Simulation summary

At the r2SCAN+rVV10 level, the band of the umbrella of CH3 bonded to N (mixed with the antisymmetric deformation of CH3 bonded to Si; 2 modes per cell) at the reacting site after the step SiMe3(NMe2) → SiMe3* + NMe2* on clean InAs(110) slab (1.6 nm² cell) (remark: the product may have lower forms) shows an ω_harm (lowest mode of the band) of 1416 cm⁻¹, a max. harmonic freq. in the band of 1441 cm⁻¹, a harmonic frequency ω seen with the IR field perpendicular to the surface plane of 1436 cm⁻¹ and an infrared absorption wavenumber (harmonic approx., in-plane field) of 1424 cm⁻¹.